SrMnOF4 (Fdd2, orthorhombic) by r2SCAN => calculated E_CBM − E_VBM over the mesh k-points only (may exceed the true Eg, taken as 0 if below 0.1 eV) 1.70 eV